Calculations on monoclinic Hg3 Mg1 S2 Se1 Te1 [Cm] with r2SCAN+D4+SOC yield a mixing enthalpy with respect to Cm Hg4S2SeTe and Cm Mg4S2SeTe of 16.11 meV per atom.